{"compound": "Si-III", "method": "GGA-PBE", "bulk modulus [GPa]": 84, "measured": "bulk modulus 117 GPa (Si-III (bc8), pressure derivative fixed at 5, compression)"}